TiNbCl$_{6}$ [No. 225] by DFT (PBEsol) -> density of states within about 0.2 eV of the Fermi level 0.604 states/eV per atom
ZrPt$_{2}$Se$_{6}$ [No. 164], -2.4% equibiaxial strain in (0001) by rev-vdW-DF2 -> density of states within about 0.2 eV of the Fermi level 0.147 states/eV per atom, energy relative to the unstrained cell 13.31 meV/atom, mean in-plane stress, positive in tension -3.968 GPa